Calculated properties

## trigonal CGe12Si3 [P3m1]
HISS results
calculated Eg: 0.00 eV

## trigonal KLiPdCl6 [P312], -2.4% biaxial strain in the (11-20) plane, other dimensions held
HSE06 results
calculated Eg: 2.67 eV

## CsNaZn2P2 [P-3m1]
vdW-DF results
calculated Eg: 0.91 eV

## rhombohedral MgInGaO4 [R3m], -1% biaxial strain in the (0001) plane
HSE06 results
calculated Eg: 3.81 eV

## monoclinic GeTiO4 [Cc], +2% biaxial strain in the (100) plane, other dimensions held
LDA results
calculated Eg: 4.19 eV

## IrPt2Cu [Pmmm]
HSE06 results
calculated Eg: 0.00 eV

## monoclinic InOF [P21/c], on the lattice of ScOF
HSE06 results
calculated Eg: 2.98 eV

## triclinic GaPOS3 [P1]
HSE06 results
calculated Eg: 4.23 eV